Calculated properties

Q: What does mTASK give for Pb<sub>4</sub>Sn<sub>4</sub>SeTe<sub>7</sub> (R3m)?
A: The orientationally averaged effective hole mass (harmonic average) is 0.097 m₀.

Q: What does DFT-PBEsol give for VTi2Si3C6 (P3m1) (-1% uniaxial strain along [11-20])?
A: The reflectance at 589 nm is 42.25 %, the 589 nm refractive index is 4.175, the imaginary refractive index (589 nm) is 1.462, the 193 nm refractive index is 1.942 and the imaginary refractive index (193 nm) is 1.664.

Q: What does DFT-HSE06 give for Na<sub>2</sub>ZrSeO<sub>6</sub> (R-3) (-1% biaxial strain in the (0001) plane)?
A: The average volume per atom is 10.8 Å³ per atom.

Q: What does DFT-PBEsol give for Fe<sub>5</sub>PtPd<sub>3</sub>Ni (P4mm) (-1.5% biaxial strain in the (100) plane, other dimensions held)?
A: The average nearest-neighbor distance is 2.560 Å, the shortest bond length from Pd to its first coordination sphere is 2.605 Å and the longest Pd–X distance (X = first-shell neighbor) is 2.645 Å.

Task: estimate the DFT-r2SCAN result for InAl<sub>3</sub>P<sub>4</sub> (Amm2) (on the lattice of GaAl3P4).
Answer: effective mass of electrons 0.32 m₀

Q: What does DFT-r2SCAN give for VMnFeGa (F-43m) (+1.2% uniaxial strain along [111]) (remark: doubtful)?
A: The tension-positive uniaxial stress is 2.776 GPa.

Q: What does HSE06+D3(BJ) give for alpha-N (Pa-3) (-3.6% uniaxial strain along [110], other dimensions held)?
A: The effective mass of electrons is 1.47 m₀.

Task: estimate the DFT-r2SCAN result for rhombohedral LaFeO<sub>3</sub> (-2% uniaxial strain along [11-20]).
Answer: magnetization M 0.98 Bohr magnetons per atom
As measured, unstrained LaFeO3 (orthorhombic perovskite, Pnma) has a saturation moment per atom of 0.0088 μB (single crystal, in a saturating field, weak ferromagnetic moment of canted antiferromagnet).

Task: estimate the PET-OMat-S (machine-learned potential) result for Sb2AgTe4 (P3m1) (remark: doubtful: it includes the strain energy of another functional's geometry).
Answer: formation energy per atom 0.06 eV atom⁻¹

Task: estimate the DFT-PBEsol result for NbWAgCu (Pmm2).
Answer: D(E) averaged from about 0.2 eV below to about 0.2 eV above E<sub>F</sub> 0.708 states/eV per atom and average Fermi velocity 4.167 10⁵ m/s

Q: What does DFT (LDA) give for 4H-GeC (P6<sub>3</sub>mc) (-3% uniaxial strain along [0001])?
A: The effective mass of electrons is 0.35 m₀.

Q: What does DFT-r2SCAN give for Cu<sub>9</sub>InSn<sub>2</sub> (P4/mmm)?
A: The theoretical electronic band gap is 0.00 eV.

Q: What does DFT-PBEsol give for MnNi<sub>10</sub> (C2/m) (+3.6% uniaxial strain along [010])?
A: The magnetization M is 0.83 Bohr magnetons per atom.

Task: estimate the DFT-r2SCAN result for Co3Rh5 (P4/mmm).
Answer: magnetization M 1.35 Bohr magnetons per atom

Q: What does DFT-r2SCAN give for NbGe (Immm)?
A: The longest Ge–X distance (X = first-shell neighbor) is 2.716 Å.

Task: estimate the SCAN+rVV10 result for V<sub>2</sub>CoNi<sub>2</sub>Si<sub>4</sub> (P3m1).
Answer: average volume per atom 13.2 Å³ per atom

Task: estimate the DFT-PBEsol result for La<sub>3</sub>NiN<sub>3</sub> (P4/mmm).
Answer: C<sub>33</sub> 295.5 GPa, C<sub>44</sub> 35.13 GPa, polycrystalline Poisson's ratio ν (Hill average) 0.307, polycrystalline longitudinal elastic wave velocity v<sub>l</sub> 5.332 km/s, transverse wave speed c<sub>T</sub> in a polycrystalline solid 2.816 km/s and Debye temperature Θ<sub>D</sub> from the average sound velocity 364.2 K

Q: What does DFT-HSE06 give for Ba3Cu6SiGe2 (C2/m) (C2/m order with 56% unlike pairs)?
A: The D(E) averaged from about 0.4 eV below to about 0.4 eV above E<sub>F</sub> is 0.325 states/eV per atom.

Q: What does rev-vdW-DF2 give for YPdSi (P6<sub>3</sub>/mmc)?
A: The D(E) averaged from about 0.2 eV below to about 0.2 eV above E<sub>F</sub> is 0.714 states/eV per atom.

Q: What does DFT-PBEsol give for Sn<sub>2</sub>Ge<sub>3</sub>S<sub>5</sub> (Immm)?
A: The formation energy per atom is -0.33 eV atom⁻¹.

Q: What does DFT-r2SCAN give for Cr<sub>3</sub>Co<sub>4</sub>Sn<sub>2</sub> (P-3m1) (remark: not the ground state; doubtful: it includes the strain energy of another functional's geometry)?
A: The formation energy per atom is 0.20 eV atom⁻¹.

Task: estimate the PET-OMat-S (machine-learned potential) result for Sc<sub>2</sub>HfZr<sub>3</sub>Zn<sub>6</sub> (I4mm) (+1% biaxial strain in the (001) plane).
Answer: average volume per atom 18.6 Å³ per atom

Q: What does DFT-PBEsol give for ZrTe (Fm-3m)?
A: The D(E) averaged from about 0.2 eV below to about 0.2 eV above E<sub>F</sub> is 1.012 states/eV per atom, the average Fermi velocity is 5.812 10⁵ m/s, the modulus of rigidity (Hill average) is 24.17 GPa, the Hill-averaged Young's modulus is 66.90 GPa, the relative energy vs. the P-6m2 polymorph is 432.3 meV atom⁻¹ and the polycrystalline Poisson's ratio ν (Hill average) is 0.384.

Q: What does DFT-HSE06 give for hexagonal-diamond Ge (P63/mmc)?
A: The theoretical E<sub>g</sub>^dir is 0.314 eV.